First-principles data

* amorphous GaZnO_x (Ga/Zn = 1/2), O atom (bonded to 1 Ga and 3 Zn; 2.73 Å from the defect) at interstitial H (charge +1; as a hydroxyl; nearest metals Zn at 2.3 Å, Zn at 2.4 Å, Ga at 2.5 Å, Zn at 2.8 Å and Zn at 3.0 Å): LAK on r2SCAN geometries (remark: such values missed their lab check; a learned potential made the glass) nuclear quadrupole coupling constant C_Q of ¹⁷O -3.01 MHz
* the transition state of the gas-phase abstraction Sc(Me-amd)3 + H → Sc(CH3NC(CH3)NCH2)(Me-amd)2 + H2, doublet path; Me-amd: N,N'-dimethylacetamidinate: ωB97X-D3(BJ) magnitude of the imaginary wavenumber 844 cm^-1, sum of Hirshfeld charges on the atoms of the first reactant 0.05 e, α minus β electron population on the first reactant's atoms 0.46
* hydroxylated (101) face of α-cristobalite SiO2 with 4.9 OH nm⁻² present as single silanols, band of the Si-O stretch of OH bonded to Si (mixed with the bend of OH bonded to Si; motion of the slab's own bonds; the lower in wavenumber of 2 such; one mode per cell) at the reacting site after the step O-H* + Hf(MeCp)2Me(OMe) → O-Hf(MeCp)2Me* + MeOH, supercell cross-section 1.6 nm²: r2SCAN+rVV10 (remark: such values missed their lab check in r2SCAN+rVV10; the product may have lower forms) wave number (harmonic) 925 cm^-1
* aqueous Hf(OH)3-OHf(OH)3 + HF2⁻ reaction (Hf–O cleavage, HfO2 cluster model), with 6 extra explicit water molecules and 1 M etchant, route where the new group first attaches to the metal: PBE0-D3(BJ)/SMD//B3LYP-D4 (remark: this method missed its lab check; includes the metal's uptake of water; the metal may hold too few waters; forms with a further bridge, which can be much lower, were left out) Gibbs free energy of the product complex relative to the separated reactants at 25 °C -145.4 kJ mol⁻¹